Calculated properties

compound  system  method  remark  result
chd* → cyclo[CH$_2$CHCHCHCHCH]* + H* on Mo(110) with 3.6 PF$_3$ nm⁻² preadsorbed  1.12 nm² cell, chd: 1,3-cyclohexadiene  harmonic transition-state theory on RPBE//rev-vdW-DF2  any barrier to entering the layer is left out; may be too fast, as any rise to the separated fragments isn't counted  log10 of the probability of reaction per impinging gas molecule at 300 °C, provided the layer does not block it -2.9
reaction Ru(cymene)(chd)* → Ru(chd)* + cymene* on Ru(10-15) precovered with 5.9 O per nm²  1.69 nm² cell, chd: 1,3-cyclohexadiene, cymene: p-cymene  harmonic transition-state theory on RPBE//rev-vdW-DF2  the barrier may be far too high, as the path may not begin at the reactant's lowest pose; the layer rearranges into a higher form than its reference, and a lower one may exist; the search may have missed a lower arrangement of the layer; the path may rise further; only an estimate, as no saddle converged; may be too fast, as any rise to the separated fragments isn't counted  log10 of the probability of reaction per impinging gas molecule at 300 °C, provided the layer does not block it -17.3
reaction Ni(tmeda)Cl2* → NiCl2* + tmeda* on Ni/Si-terminated NiSi(111) precovered with 2.6 N(CH3)2 per nm²  1.54 nm² cell, tmeda: tetramethylethylenediamine  harmonic transition-state theory on rev-vdW-DF2  this method missed its lab check on clean surfaces' barriers; the path may rise further; any barrier to entering the layer is left out; only an estimate, as no saddle converged; may be too fast, as any rise to the separated fragments isn't counted  log10 of the probability of reaction per impinging gas molecule at 300 °C, provided the layer does not block it -0.1
fluorine transfer to the surface (TaF$_5$* → TaF$_4$* + F*) on Al-terminated Al$_3$Ta(110) with an initial Al adatom density of 17.2 nm⁻²  lateral cell area: 1.4 nm²  harmonic transition-state theory on RPBE//rev-vdW-DF2  may be too fast, as any rise to the separated fragments isn't counted  log10 γ at 300 °C, γ = reaction probability per gas-surface collision -10.0
dissociation of adsorbed N$_2$H$_4$ into 2 NH$_2$* on Rh(111) precovered with 1.9 EtCp nm⁻²  lateral cell area: 1.57 nm²  harmonic transition-state theory on optB88-vdW//rev-vdW-DF2  the same calculation in rev-vdW-DF2 missed its lab check on clean surfaces' barriers; any barrier to entering the layer is left out  log10 of the probability of reaction per impinging gas molecule at 300 °C, provided the layer does not block it 0.0
H transfer from adsorbed CH$_3$CH$_2$I to the surface, leaving adsorbed CH$_3$CHI, on Ir(111) already bearing 1.9 MeCp ligands per square nanometer  lateral cell area: 1.61 nm²  harmonic transition-state theory on optB88-vdW//rev-vdW-DF2  the same calculation in rev-vdW-DF2 missed its lab check on clean surfaces' barriers; the barrier may be too high, as the path starts above the reactants' lowest state; any barrier to entering the layer is left out  log10 of the probability of reaction per impinging gas molecule at 300 °C, provided the layer does not block it -4.4
WO$_2$Cl$_2$* → WOCl$_2$* + O* on I-precovered, Si-terminated tetragonal WSi$_2$(112) (5.6 I/nm²)  lateral cell area: 1.24 nm²  harmonic transition-state theory on optB88-vdW//rev-vdW-DF2  the same calculation in rev-vdW-DF2 missed its lab check on clean surfaces' barriers; the surface itself rearranges; counts from the reactant's rearranged layer; the top may be too high, as its layer is in a higher form than the reactant's; may include a further rebuilding of the surface; may be too fast, as any rise to the separated fragments isn't counted  log10 of the probability of reaction per impinging gas molecule at 300 °C, provided the layer does not block it -1.8
H transfer to the surface (SiH$_3$Cl* → SiH$_2$Cl* + H*) on the Si-terminated NbSi$_2$(10$\bar{1}$2) slab with a preadsorbed Cl layer of 9.1 atoms nm⁻²  lateral cell area: 1.53 nm²  harmonic transition-state theory on r2SCAN+rVV10//rev-vdW-DF2  the same calculation in rev-vdW-DF2 missed its lab check on clean surfaces' barriers; the layer has a lower arrangement that the search missed; the surface itself rearranges; counts from the reactant's rearranged layer; the top may be too high, as its layer is in a higher form than the reactant's; the search may have missed a lower arrangement of the layer; may include a further rebuilding of the surface; the barrier may be far too high, as the top wasn't joined to the reactant; no saddle, as the path falls straight to the products  log10 of the probability of reaction per impinging gas molecule at 300 °C, provided the layer does not block it -6.2
the reaction NiCp(NO)* → Ni(NO)* + (Cp)* on Ni-terminated δ-Ni2Si(100) (axes b < a < c) precovered with 13.4 Si per nm²  1.05 nm² cell  harmonic transition-state theory on r2SCAN+rVV10//rev-vdW-DF2  the same calculation in rev-vdW-DF2 missed its lab check on clean surfaces' barriers; the barrier may be too high, as the path starts above the reactants' lowest state; the surface itself rearranges; DFT didn't follow the whole path; may be too fast, as any rise to the separated fragments isn't counted  log10 γ at 300 °C, γ = reaction probability per gas-surface collision 0.0
reaction Cu(Me-amd)* → Cu* + Me-amd* on Al-terminated θ-CuAl2(001) precovered with 2.2 Me-amd per nm²  1.83 nm² cell, Me-amd: N,N'-dimethylacetamidinate  harmonic transition-state theory on rev-vdW-DF2  this method missed its lab check on clean surfaces' barriers; the layer has a lower arrangement that the search missed; the saddle has no imaginary mode on a rigid slab; the surface itself rearranges; any barrier to entering the layer is left out; may be too fast, as any rise to the separated fragments isn't counted  log10 of the probability of reaction per impinging gas molecule at 300 °C, provided the layer does not block it 0.0
the reaction AlH(CH3)2* → AlH(CH3)* + CH3* on Al-terminated γ-TiAl(110) precovered with 10.2 CH3 per nm²  1.37 nm² cell  harmonic transition-state theory on rev-vdW-DF2  this method missed its lab check on clean surfaces' barriers; the layer has a lower arrangement that the search missed; the surface itself rearranges; the layer rearranges into a higher form than its reference, and a lower one may exist; may include a further rebuilding of the surface; may be too fast, as any rise to the separated fragments isn't counted  log10 of the probability of reaction per impinging gas molecule at 300 °C, provided the layer does not block it -27.9
Si$_3$H$_8$* → SiH$_3$SiHSiH$_3$* + H* on TaSi$_2$(10$\bar{1}$2), Si-terminated, 3.9 N(CH$_3$)$_2$ nm⁻² precoverage  lateral cell area: 1.53 nm²  harmonic transition-state theory on rev-vdW-DF2  this method missed its lab check on clean surfaces' barriers; the saddle has no imaginary mode on a rigid slab; the layer rearranges into a higher form than its reference, and a lower one may exist; the saddle is mainly another motion than the bond's breaking  log10 of the probability of reaction per impinging gas molecule at 300 °C, provided the layer does not block it -10.2
Cl transfer to the surface (MoO$_2$Cl$_2$* → MoO$_2$Cl* + Cl*) on the Si-terminated Mo$_3$Si(110) slab with a preadsorbed O layer of 11.8 atoms nm⁻²  lateral cell area: 1.35 nm²  harmonic transition-state theory on rev-vdW-DF2  this method missed its lab check on clean surfaces' barriers; the layer has a lower arrangement that the search missed; the surface itself rearranges; the layer rearranges into a higher form than its reference, and a lower one may exist; any barrier to entering the layer is left out  log10 of the probability of reaction per impinging gas molecule at 300 °C, provided the layer does not block it -0.5
AlCl3* → AlCl2* + Cl* on Al-terminated RuAl(100) with 5.6 Cl nm⁻² preadsorbed  1.07 nm² cell  harmonic transition-state theory on rev-vdW-DF2  this method missed its lab check on clean surfaces' barriers; the saddle has no imaginary mode on a rigid slab; the search may have missed a lower arrangement of the layer; any barrier to entering the layer is left out; may be too fast, as any rise to the separated fragments isn't counted  log10 of the probability of reaction per impinging gas molecule at 300 °C, provided the layer does not block it 0.0
SiH$_3$CH$_3$(ads) → SiH$_2$CH$_3$(ads) + H(ads) on Si-terminated tetragonal MoSi$_2$(112), PF$_3$-precovered at 4.0 nm⁻²  lateral cell area: 1.24 nm²  harmonic transition-state theory on optB88-vdW//rev-vdW-DF2  the same calculation in rev-vdW-DF2 missed its lab check on clean surfaces' barriers; the layer has a lower arrangement that the search missed; the surface itself rearranges; counts from the reactant's rearranged layer; the top may be too high, as its layer is in a higher form than the reactant's; the search may have missed a lower arrangement of the layer; only an estimate, as no saddle converged  log10 of the probability of reaction per impinging gas molecule at 300 °C, provided the layer does not block it -7.4
reaction AlCpI2* → AlCpI* + I* on Al-terminated NiAl(100)  -  harmonic transition-state theory on RPBE//rev-vdW-DF2  -  log10 γ at 300 °C, γ = reaction probability per gas-surface collision 0.0
reaction Co(Me-amd)2* → Co(CH3NC(CH2)NCH3)(Me-amd)* + H* on Si-terminated CoSi2(111) precovered with 2.7 N(CH3)2 per nm²  1.49 nm² cell, Me-amd: N,N'-dimethylacetamidinate  harmonic transition-state theory on r2SCAN+rVV10//rev-vdW-DF2  the same calculation in rev-vdW-DF2 missed its lab check on clean surfaces' barriers; may be too fast, as any rise to the separated fragments isn't counted; may be bound too weakly, as this method favours another spin  log10 of the probability of reaction per impinging gas molecule at 300 °C, provided the layer does not block it 0.0
Si$_2$H$_6$* dissociation to 2 SiH$_3$* on NiSi$_2$(111) (Si-terminated) with a preadsorbed CH$_2$CHCH$_2$ coverage of 5.2 nm⁻²  lateral cell area: 1.15 nm²  harmonic transition-state theory on rev-vdW-DF2  this method missed its lab check on clean surfaces' barriers; the layer has a lower arrangement that the search missed; the surface itself rearranges; counts from the reactant's rearranged layer; the search may have missed a lower arrangement of the layer; no saddle, and the path may rise further  log10 of the probability of reaction per impinging gas molecule at 300 °C, provided the layer does not block it -22.4
transfer of one iodine atom from AlI$_3$* to the surface, leaving AlI$_2$*, on Cl-modified Al$_3$Sc(111) (Al/Sc-terminated, 8.6 preadsorbed Cl/nm²)  lateral cell area: 1.16 nm²  harmonic transition-state theory on optB88-vdW//rev-vdW-DF2  the same calculation in rev-vdW-DF2 missed its lab check on clean surfaces' barriers; the saddle has no imaginary mode on a rigid slab; any barrier to entering the layer is left out; may be too fast, as any rise to the separated fragments isn't counted  log10 of the probability of reaction per impinging gas molecule at 300 °C, provided the layer does not block it -6.9
AlCl2F* → AlCl2* + F* on Al/Ir-terminated IrAl(110) with 11.7 F/nm² preadsorbed  1.02 nm² cell  harmonic transition-state theory on rev-vdW-DF2  this method missed its lab check on clean surfaces' barriers; the layer has a lower arrangement that the search missed; the surface itself rearranges; the layer rearranges into a higher form than its reference, and a lower one may exist; may include a further rebuilding of the surface; any barrier to entering the layer is left out; only an estimate, as no saddle converged; may be too fast, as any rise to the separated fragments isn't counted  log10 of the probability of reaction per impinging gas molecule at 300 °C, provided the layer does not block it -4.2